DFT results

VO2At (Cmcm), on the lattice of TaO2At; HISS; calculated band gap 0.00 eV